1. HfZrO₄ (HZO) [No. 7], Ga–W complex (GaHf–WHf), polar orthorhombic phase, Hf and Zr in alternate (001) planes, charge -2, spin 3/2, about C1 symmetry, nucleus: O with 1 Zr at 2.11 Å, 1 Hf at 2.12 Å and 1 W at 2.12 Å, 2.12 Å from the atom with the most spin: hybrid DFT (HSE06) principal component of A(¹⁷O) with the smallest absolute value 1.21 MHz, principal component of A(¹⁷O) with the second-largest magnitude -1.53 MHz, ¹⁷O HFC principal value A_ii (greatest in magnitude) 4.55 MHz, core-polarisation term of the isotropic ¹⁷O HFCC 1.12 MHz
2. HfSiO4 [I41/amd], Si on Hf's site next to interstitial H, charge +2, spin 1/2, about C1 symmetry, nucleus: O with 1 Si at 1.58 Å, 1 H at 1.81 Å and 1 Hf at 2.10 Å, 2.55 Å from the atom with the most spin: hybrid DFT (HSE06) principal component of A(¹⁷O) with the smallest absolute value 1.81 MHz, principal component of A(¹⁷O) with the second-largest magnitude 1.96 MHz, ¹⁷O HFC principal value A_ii (greatest in magnitude) -33.3 MHz, core-polarisation term of the isotropic ¹⁷O HFCC 9.70 MHz
3. α-Al2O3 [R-3c], C on O's site next to interstitial Cu, charge 0, spin 1/2, about C1 symmetry, nucleus: O with 4 Al at 1.92 to 2.07 Å and 1 Cu at 2.05 Å, 2.05 Å from the atom with the most spin: hybrid DFT (HSE06) principal component of A(¹⁷O) with the smallest absolute value -29.3 MHz, principal component of A(¹⁷O) with the second-largest magnitude -29.5 MHz, ¹⁷O HFC principal value A_ii (greatest in magnitude) -51.9 MHz, core-polarisation term of the isotropic ¹⁷O HFCC 5.41 MHz
4. bixbyite yttria, Si on the Y site (SiY), charge 0, spin 1/2, on the Y site with 6 O at a mean 2.28 Å, about C1 symmetry, nucleus: O with 4 Y at 2.21 to 2.30 Å, 4.17 Å from the atom with the most spin: hybrid DFT (HSE06) (remark: this charge is never the stable one) principal component of A(¹⁷O) with the smallest absolute value -11.1 MHz, principal component of A(¹⁷O) with the second-largest magnitude -11.5 MHz, ¹⁷O HFC principal value A_ii (greatest in magnitude) -18.7 MHz, core-polarisation term of the isotropic ¹⁷O HFCC 1.45 MHz